{"compound": "rhombohedral Na₂ZrBr₆", "space_group": "R3̄", "method": "r2SCAN+rVV10", "average volume per atom [Å3/atom]": 29.9}
{"compound": "tetragonal Ba₃Ta₄MoO₁₅", "space_group": "P4/mbm", "method": "r2SCAN+U", "average volume per atom [Å3/atom]": 13.8}
{"compound": "orthorhombic La₂Mg₄IrPd", "space_group": "Amm2", "method": "DFT-r2SCAN", "imaginary part of the dielectric constant due to interband transitions at 3 eV": 12, "imaginary part of the dielectric constant due to interband transitions at 5 eV": 5.0}
{"compound": "rhombohedral CsZnP₃O₉", "space_group": "R3", "method": "DFT-HSE06", "calculated electronic band gap [eV]": 7.01}
{"compound": "tetragonal Sc₄FePd₃", "space_group": "P4/mmm", "method": "DFT-r2SCAN", "imaginary part of the dielectric constant due to interband transitions at 3 eV": 6.4, "imaginary part of the dielectric constant due to interband transitions at 5 eV": 12}
{"compound": "Y2RhGa3", "space_group": "P63/mmc", "method": "DFT-r2SCAN", "PDOS(E_F) of yttrium 4d orbitals per eV per atom of Y": 0.63, "PDOS(E_F) of rhodium 4d orbitals per eV per atom of Rh": 0.70, "PDOS(E_F) of gallium 4s orbitals per eV per atom of Ga": 0.046, "PDOS(E_F) of gallium 4p orbitals per eV per atom of Ga": 0.18}
{"compound": "tetragonal La₅Mg₄Zn₄", "space_group": "I4/m", "method": "DFT-r2SCAN", "CIE L*": 83, "CIE a*": -2, "CIE b*": 4, "chroma in the CIE L*a*b* colour space": 4}
{"compound": "monoclinic KCdMnCl₆", "space_group": "C2/c", "method": "r2SCAN+U+rVV10", "CBM effective mass [m_0]": 13.00}